Simulation summary

PbCl2-type thorium disulphide; r²SCAN; wavenumber of the lowest-lying optical phonon at the Brillouin zone centre (negative if imaginary) 44.31 1/cm
PtRu₉ (#187); GGA-PBEsol; wavenumber of the lowest-lying optical phonon at the Brillouin zone centre (negative if imaginary) 51.42 1/cm
BaNi2AsBi (I4mm); MACE-MPA-0 (machine-learned potential); wavenumber of the lowest-lying optical phonon at the Brillouin zone centre (negative if imaginary) -52.27 1/cm
LiHS (Pmc21), -3% uniaxial strain along [010]; GGA-PBEsol (remark: doubtful); wavenumber of the lowest-lying optical phonon at the Brillouin zone centre (negative if imaginary) -28.65 1/cm
In2Ga3AlSb6 (Cm); SevenNet-l3i5 (machine-learned potential); wavenumber of the lowest-lying optical phonon at the Brillouin zone centre (negative if imaginary) 30.51 1/cm
Ni2InAs (Pmn21); MACE-MPA-0 (machine-learned potential); wavenumber of the lowest-lying optical phonon at the Brillouin zone centre (negative if imaginary) 74.77 1/cm
ordered Ge₀.₇₅Si₀.₂₅ (#156); LDA; wavenumber of the lowest-lying optical phonon at the Brillouin zone centre (negative if imaginary) 53.33 1/cm
tetragonal BaTiO3 (P4mm); GGA-PBE; wavenumber of the lowest-lying optical phonon at the Brillouin zone centre (negative if imaginary) -132.9 1/cm; one-third of the trace of the high-frequency dielectric tensor 5.829; n_∞ (orientational average) 2.414; double refraction (n_e − n_o) -0.223 [experiment: electronic permittivity 5.8 (from n squared), refractive index 2.4 (perovskite), size of the birefringence 0.055 (tetragonal, single crystal, at 589 nm, 298 K)]